Computed values

We ran r2SCAN meta-GGA on YSc<sub>2</sub>Fe<sub>6</sub> (space group I4<sub>1</sub>/amd, No. 141) and found that its magnetic moment per atom is 1.18 μ_B/atom.
When BeVO<sub>2</sub>(AsO<sub>4</sub>) (space group Cc, No. 9) is calculated with HSE06 hybrid DFT, the calculated E<sub>gap</sub> is 4.64 eV.
When Cd5Te3Se2 (space group R3m) is calculated with r2SCAN+D3, the atomic volume is 32.0 Å^3/atom.
We ran r2SCAN meta-GGA on KMgBr<sub>3</sub> (space group Pnma, No. 62) and found that its enthalpy of formation is -1.81 eV/atom.